Substitutional Ge on the As site (GeAs) in Sr₂As in I4/mmm (1 in 10) was studied in DFT (PBEsol), where its substitution energy E_sub equals 1.10 eV.
Neutral Zn on the Co site (ZnCo) (next to 4 Co and 6 Zn) in CaCo₅Zn₇ in C2 (26-atom cell) was studied in PBEsol+DMFT, where its long-time d-shell moment in the paramagnet (maximum over sites) equals 0.872 μ_B and its largest instantaneous d-electron local moment equals 1.551 μ_B.